First-principles data

According to rev-vdW-DF2, the band of the bend of NH bonded to three Al (the lower in wavenumber of 2 such; 2 modes per cell) at the reacting site before the step N-H* + HfCl4 → N-HfCl3* + HCl on AlN(10-10), with one NH2 on each top Al and one H on each top N (0.9 nm² cell) has an intensity-weighted centroid of the harmonic frequencies of 932 1/cm.

At the HSE06 at r2SCAN's lattice level, a substitutional carbon impurity at the silicon site adjacent to a substitutional arsenic impurity at the silicon site (C_Si–As_Si) in α-quartz SiO2 (P3221) (charge +1, C1 symmetry, local vibrational mode: the 2nd highest of 2) (remark: its lab check passed, but had no case like this) shows a harmonic frequency ω of 1533 1/cm.